First-principles data

When gaseous GeHF3 (name: trifluorogermane) is calculated with binary-encounter-Bethe (BEB) theory on G0W0 levels//ωB97X-D3(BJ) (remark: not checked against measurements), the electron kinetic energy at the ionisation cross-section peak (E_peak) is 108 eV. When gaseous Si(NMe2)2 (name: bis(dimethylamido)silicon) is calculated with binary-encounter-Bethe (BEB) theory on G0W0 levels//ωB97X-D3(BJ) (remark: not checked against measurements), the electron kinetic energy at the ionisation cross-section peak (E_peak) is 70 eV. We ran binary-encounter-Bethe (BEB) theory on G0W0 levels//ωB97X-D3(BJ) on gaseous cyclopentanone (remark: not checked against measurements) and found that its electron kinetic energy at the ionisation cross-section peak (E_peak) is 78 eV. When gaseous SiBr3 (name: tribromosilyl radical) is calculated with binary-encounter-Bethe (BEB) theory on G0W0 levels//ωB97X-D3(BJ) (remark: not checked against measurements), the electron kinetic energy at the ionisation cross-section peak (E_peak) is 60 eV. When gaseous BH2(tBu) (name: (tert-butyl)borane) is calculated with binary-encounter-Bethe (BEB) theory on G0W0 levels//ωB97X-D3(BJ) (remark: not checked against measurements), the electron kinetic energy at the ionisation cross-section peak (E_peak) is 72 eV. When gaseous GeMe3(NSi2H6) (name: (disilylamino)trimethylgermane) is calculated with binary-encounter-Bethe (BEB) theory on G0W0 levels//ωB97X-D3(BJ) (remark: not checked against measurements), the electron kinetic energy at the ionisation cross-section peak (E_peak) is 66 eV. We ran binary-encounter-Bethe (BEB) theory on G0W0 levels//ωB97X-D3(BJ) on gaseous BHCl2 (name: dichloroborane) (remark: not checked against measurements) and found that its electron kinetic energy at the ionisation cross-section peak (E_peak) is 70 eV. We ran binary-encounter-Bethe (BEB) theory on G0W0 levels//ωB97X-D3(BJ) on gaseous SiMe3(NHSiMe3) (name: hexamethyldisilazane (HMDS)) (remark: not checked against measurements) and found that its electron kinetic energy at the ionisation cross-section peak (E_peak) is 69 eV. We ran binary-encounter-Bethe (BEB) theory on G0W0 levels//ωB97X-D3(BJ) on gaseous SiH3(NHtBu) (name: (tert-butylamino)silane) (remark: not checked against measurements) and found that its electron kinetic energy at the ionisation cross-section peak (E_peak) is 71 eV. When gaseous SiF2(NH2) (name: amidodifluorosilicon) is calculated with binary-encounter-Bethe (BEB) theory on G0W0 levels//ωB97X-D3(BJ) (remark: not checked against measurements), the electron kinetic energy at the ionisation cross-section peak (E_peak) is 92 eV. When gaseous SnH3(hmds) (name: (bis(trimethylsilyl)amido)trihydridotin) is calculated with binary-encounter-Bethe (BEB) theory on Hartree-Fock orbitals with an ωB97M-V threshold (remark: not checked against measurements), the electron kinetic energy at the ionisation cross-section peak (E_peak) is 70 eV. We ran binary-encounter-Bethe (BEB) theory on G0W0 levels//ωB97X-D3(BJ) on gaseous PFBr2 (name: dibromofluorophosphine) (remark: not checked against measurements) and found that its electron kinetic energy at the ionisation cross-section peak (E_peak) is 68 eV. When gaseous SiCl(OH) (name: chloro(hydroxo)silicon) is calculated with binary-encounter-Bethe (BEB) theory on G0W0 levels//ωB97X-D3(BJ) (remark: not checked against measurements), the electron kinetic energy at the ionisation cross-section peak (E_peak) is 70 eV. We ran binary-encounter-Bethe (BEB) theory on G0W0 levels//ωB97X-D3(BJ) on gaseous CdBr (name: cadmium monobromide) (remark: not checked against measurements) and found that its electron kinetic energy at the ionisation cross-section peak (E_peak) is 62 eV. We ran binary-encounter-Bethe (BEB) theory on G0W0 levels//ωB97X-D3(BJ) on gaseous TeCl(NHMe) (name: chloro(methylamido)tellurium) (remark: not checked against measurements) and found that its electron kinetic energy at the ionisation cross-section peak (E_peak) is 64 eV.